According to WC, CuGaSi (space group P4/nmm) ((001) in-plane biaxial strain of -1.5%) has a density of states within about 0.2 eV of the Fermi level of 0.278 states/eV per atom.

At the r2SCAN+D3(BJ) level, AuCuSn2 (space group P-3m1) (uniaxial strain ∥ [0001]: +3.6%, transverse dimensions constant) shows a density of states within about 0.2 eV of the Fermi level of 0.320 states/eV per atom and a mean Fermi velocity of 11.80 10⁵ m/s.

According to DFT-PBEsol, BaGa2Al2 (space group C2/m) (remark: doubtful) has a density of states within about 0.2 eV of the Fermi level of 0.280 states/eV per atom.

At the DFT (r2SCAN) level, HfWN2 (space group P-6m2) shows a density of states within about 0.2 eV of the Fermi level of 0.135 states/eV per atom.